Computed values

Task: estimate the RPBE at r2SCAN's lattice result for a Hf substitutional on Ge complexed with a H interstitial defect (Hf_Ge–H_i) in alpha-quartz germanium dioxide (charge +1, C1 symmetry, local vibrational mode: the 3rd highest of 3, mostly of atoms other than the defect's H, in a phonon gap) (remark: its lab check passed, but had no case like this; may lie within the host's longitudinal optical band).
Answer: harmonic wavenumber 612 cm-1

Q: What does DFT (PBEsol) give for the band of the twist of NH2 bonded to Hf and Si (the higher in wavenumber of 2 such; one mode per cell) at the reacting site after the step N-H* + N-HfCl3* → (N)2HfCl2* + HCl (earlier: HfCl4 binds at N-H and loses Cl as HCl) on β-Si3N4(0001) surface terminated with 6.0 NH2 and 6.0 NH per nm² (1.5 nm² supercell) (remark: such values missed their lab check in r2SCAN+rVV10; another conformer than in r2SCAN+rVV10; the product may have lower forms)?
A: The harmonic wavenumber is 952 cm-1.

Q: What does DFT (PBEsol) give for the band of the bend of SiH bonded to three C (6 modes per cell) beside the reacting site before the step SiH4(g) → SiH3* + H* (at two bonded surface atoms (bare Si and bare C)) on (11-20)-oriented 4H-SiC with hydrogen surface termination outside the reaction site (1.1 nm² supercell) (remark: less sure, as it couples to atoms that were held)?
A: The harmonic band position averaged over modes with intensities as weights is 753 cm-1.

Task: estimate the DFT (PBEsol) result for an O substitutional on Se complexed with a Se-site vacancy (O_Se–V_Se) in 2H-tungsten diselenide (2H polytype, at the measured lattice, charge -1, Cs but nearly C3v symmetry, local vibrational mode: the 3rd highest of 3).
Answer: harmonic wavenumber 474 cm-1

Q: What does DFT (PBEsol) give for the band of the O-H stretch of weakly hydrogen-bonded OH bonded to Si (one mode per cell) at the reacting site before the step Y-O-H* + HfCl4 → Y-O-HfCl3* + HCl (earlier: YCp3 binds at O-H and loses Cp as CpH, then H2O replaces the grafted group's Cp with OH, releasing CpH (twice)) on α-cristobalite SiO2(101) with 4.9 single silanols per nm² (1.6 nm² cell) (remark: such values missed their lab check in r2SCAN+rVV10; one OH had gained or lost an atom beforehand, which the equation doesn't show)?
A: The harmonic wavenumber is 3461 cm-1.

Task: estimate the r2SCAN meta-GGA result for an In substitutional on Zn complexed with a Li substitutional on Zn (In_Zn–Li_Zn) in zinc-blende ZnSe (charge 0, Cs symmetry, local vibrational mode: the highest of 3).
Answer: harmonic wavenumber 403 cm-1, ω_harm (64-site cell, 1 k-point) 405 cm-1 and harmonic frequency with ⁶Li replacing ⁷Li at the defect's Li site 434 cm-1

Q: What does RPBE at r2SCAN's lattice give for a S-site vacancy complexed with a H interstitial defect (V_S–H_i) in zinc-blende ZnS (F-43m, No. 216) (charge -1, C2v symmetry, local vibrational mode: the 2nd highest of 3, a bend or wag of H across its bonds to Zn and Zn) (remark: the cell may be too small)?
A: The ω_harm (64-site cell, 1 k-point) is 543 cm-1.

Task: estimate the rev-vdW-DF2 result for the band of the bend of OH bonded to Al and Hf (the higher in wavenumber of 2 such; one mode per cell) at the reacting site after the step O-H* + AlMe3 → O-AlMe2* + CH4 on hydroxylated monoclinic HfO2(-111), with 2.3 terminal OH and 2.3 bridging OH per nm² (1.3 nm² cell) (remark: such values missed their lab check in r2SCAN+rVV10; the product may have lower forms).
Answer: harmonic wavenumber 947 cm-1

Q: What does DFT (PBEsol) give for the band of the symmetric Si-C stretch of CH3 bonded to Si (mixed with the Al-O stretch of O bonded to Al and Si; one mode per cell) at the reacting site after the step O-H* + SiMe3(NMe2) → O-SiMe3* + HNMe2 on amorphous Al2O3 with 7.2 OH/nm² (1.1 nm² supercell) (remark: such values missed their lab check in r2SCAN+rVV10; one small patch, and a learned potential made the glass; the product may have lower forms)?
A: The harmonic wavenumber is 637 cm-1.

Q: What does r2SCAN+rVV10 give for the band of the symmetric Mo-C stretch of C bonded to Mo and O (one mode per cell) at the reacting site after the step Mo(CO)6 → Mo(CO)5* + CO* on bare W(110) (1.1 nm² cell) (remark: such values missed their lab check in r2SCAN+rVV10; the product may have lower forms)?
A: The harmonic wavenumber is 410 cm-1.

Q: What does DFT (PBEsol) give for the band of the Mo-O stretch of O bonded to Mo and Si (mixed with the Si-O stretch of O bonded to Mo and Si; one mode per cell) at the reacting site after the step O-H* + MoO2Cl2 → O-MoO2Cl* + HCl on Si0.5Ge0.5(100) with OH bonded to each dimer's Si and H bonded to its Ge, alternating from side to side along the dimer row (1.2 nm² supercell) (remark: one random arrangement of the alloy; the product may have lower forms)?
A: The harmonic wavenumber is 863 cm-1.

Task: estimate the r2SCAN+rVV10 result for the band of the antisymmetric W-F stretch of F bonded to W (one mode per cell) at the reacting site after the step WF6 → WF5* + F* on Ru(0001) with 0.25 ML of O in hcp hollows, (2×2) (1.0 nm² supercell) (remark: such values missed their lab check in r2SCAN+rVV10; the product may have lower forms).
Answer: harmonic wavenumber 708 cm-1

Q: What does PBEsol at r2SCAN's lattice give for B on Al's site next to Y on Al's site in wurtzite AlN (P63mc) (charge +1, Cs symmetry, local vibrational mode: the highest of 2, mainly a stretch of N-B)?
A: The harmonic wavenumber is 1091 cm-1.

Task: estimate the RPBE result for C on B's site next to N on B's site in h-BN (P63/mmc) (at the measured lattice, charge -1, C1 symmetry, local vibrational mode: the only one, mainly a stretch of N-C) (remark: the structure may be metastable in r2SCAN; may lie within the host's longitudinal optical band).
Answer: harmonic wavenumber 1552 cm-1

Task: estimate the r2SCAN+rVV10 result for the band of the bend of CH bonded to two C and Ru (mixed with the rock of CH2 bonded to two C; the 4th highest in wavenumber of 5 such; 8 modes per cell) at the reacting site after the step Ru(EtCp)2 → C14H17Ru* + H* (Ru(EtCp)2 dissociates at a C-H bond of an ethyl's CH3) on bare Ir(111) (1.0 nm² cell) (remark: such values missed their lab check in r2SCAN+rVV10; the product may have lower forms).
Answer: harmonic band position averaged over modes with intensities as weights 897 cm-1 and ν̃_harm with H replaced by ²H 715 cm-1

Q: What does RPBE at r2SCAN's lattice give for a N substitutional on O complexed with an Y substitutional on Zr (N_O–Y_Zr) in monoclinic zirconia (P21/c, No. 14) (charge +3, at a 3-fold site of O, C1 symmetry, local vibrational mode: the 2nd highest of 2, an asymmetric O-N-O stretch) (remark: its lab check passed, but had no case like this)?
A: The harmonic wavenumber is 909 cm-1.

Q: What does rev-vdW-DF2 give for the band of the antisymmetric Hf-O stretch of O bonded to Hf and three Zn (mixed with the Zn-O stretch of O bonded to Hf and three Zn; one mode per cell) at the reacting site after the step HfCl4 → HfCl3* + Cl* on wurtzite-phase ZnO(10-10), clean (1.3 nm² supercell) (remark: such values missed their lab check in r2SCAN+rVV10; the product may have lower forms; less sure, as it couples to atoms that were held)?
A: The harmonic wavenumber is 519 cm-1.

Task: estimate the r2SCAN+rVV10 result for the band of the rock of SiH3 bonded to Ge (mixed with the rock of SiH3 bonded to Si; 2 modes per cell) at the reacting site after the step Si2H6(g) → SiH3* + SiH3* (at two bonded surface atoms (bare Si and bare Ge)) on otherwise H-passivated (110) surface of Si (1.3 nm² supercell) (remark: the product may have lower forms).
Answer: harmonic band position averaged over modes with intensities as weights 513 cm-1 and ν̃_harm with H replaced by ²H 380 cm-1

Task: estimate the r2SCAN+rVV10 result for the band of the rock of CH3 bonded to N (mixed with the antisymmetric N-C stretch of CH3 bonded to N; the 3rd highest in wavenumber of 4 such; one mode per cell) at the reacting site after the step SiMe3(NMe2) → SiMe3* + NMe2* on pristine hexagonal La2O3(0001) (1.2 nm² supercell) (remark: such values missed their lab check in r2SCAN+rVV10; the product may have lower forms).
Answer: harmonic wavenumber 1054 cm-1 and ν̃_harm with H replaced by ²H 821 cm-1

Task: estimate the rev-vdW-DF2 result for the band of the symmetric Cu-N stretch of N bonded to two C and two Cu (mixed with the motion of the slab's own bonds; one mode per cell) at the reacting site after the step SiMe3(NMe2) → SiMe3* + NMe2* on Cu(100) (clean) (1.0 nm² supercell) (remark: such values missed their lab check in r2SCAN+rVV10; the product may have lower forms).
Answer: harmonic wavenumber 295 cm-1

Task: estimate the PBEsol at r2SCAN's lattice result for a N substitutional on O (N_O) in rock-salt magnesium oxide (charge +4, Cs symmetry, local vibrational mode: the 2nd highest of 4, an asymmetric O-N-O stretch) (remark: its lab check passed, but had no case like this).
Answer: harmonic wavenumber 853 cm-1

Q: What does r2SCAN+rVV10 give for the band of the torsion of CH3 bonded to N (4 modes per cell) at the reacting site after the step Hf(NEtMe)4 → Hf(NEtMe)3* + NEtMe* on unpassivated Ge(100) reconstructed into asymmetric dimers with p(2×2) periodicity (1.3 nm² supercell) (remark: the product may have lower forms)?
A: The harmonic band position averaged over modes with intensities as weights is 325 cm-1 and the ν̃_harm with H replaced by ²H is 280 cm-1.

Q: What does PBEsol at r2SCAN's lattice give for a Si substitutional on Hf complexed with an O self-interstitial (Si_Hf–O_i) in HfZrO4 (HZO) (Pc, No. 7) (polar orthorhombic phase, Hf and Zr in alternate (001) planes, charge -2, at a 3-fold site of O, C1 symmetry, local vibrational mode: the 2nd highest of 3 found about its light atoms, mainly a stretch of O-Si) (remark: its lab check passed, but had no case like this; may lie within the host's longitudinal optical band)?
A: The harmonic wavenumber is 800 cm-1.

Task: estimate the DFT (PBEsol) result for the band of the symmetric C-H stretch of CH3 bonded to C (2 modes per cell) at the reacting site after the step AlMe2(OiPr) → AlMe(OiPr)* + Me* on Mo(110) (clean) (1.1 nm² supercell) (remark: such values missed their lab check in r2SCAN+rVV10; the product may have lower forms).
Answer: harmonic band position averaged over modes with intensities as weights 2922 cm-1

Task: estimate the HSE06 at r2SCAN's lattice result for an In substitutional on Ga complexed with a F interstitial defect (In_Ga–F_i) in wurtzite gallium nitride (P63mc, No. 186) (charge -1, Cs symmetry, local vibrational mode: the 2nd highest of 7 found about its light atoms, mostly of atoms other than the defect's F) (remark: further local modes may be missing).
Answer: harmonic wavenumber 824 cm-1

Task: estimate the r2SCAN+rVV10 result for a gain peak (mostly the O-H stretch of hydrogen-bonded OH bonded to Ga) in the infrared difference spectrum (after less before, reacting groups only, field normal to the surface, 20 cm-1 line width) of the step O-H* + MoO2Cl2 → O-MoO2Cl* + HCl on GaAs(110), with one OH on each top Ga and one H on each top As (1.4 nm² cell) (remark: the product may have lower forms).
Answer: harmonic wavenumber 3635 cm-1

Q: What does DFT (PBEsol) give for the band of the C-C stretch of CH3 bonded to C (the lower in wavenumber of 2 such; 2 modes per cell) at the reacting site before the step O-SiH2(NEt2)* + H2O → O-SiH2(OH)* + HNEt2 (earlier: SiH2(NEt2)2 binds at O-H and loses NEt2 as HNEt2) on amorphous InGaZnO4 with 6.9 OH per nm² (1.2 nm² cell) (remark: such values missed their lab check in r2SCAN+rVV10; one small patch, and a learned potential made the glass)?
A: The harmonic band position averaged over modes with intensities as weights is 906 cm-1.

Q: What does r2SCAN+rVV10 give for the band of the symmetric C-H stretch of CH3 bonded to N (2 modes per cell) at the reacting site after the step SiMe3(NMe2) → SiMe3* + NMe2* on Ag(111) (clean) (1.2 nm² supercell) (remark: such values missed their lab check in r2SCAN+rVV10; the product may have lower forms)?
A: The harmonic band position averaged over modes with intensities as weights is 2902 cm-1, the anharmonicity-corrected wavenumber (Morse model) is 2761 cm-1 and the ν̃_harm with H replaced by ²H is 2080 cm-1.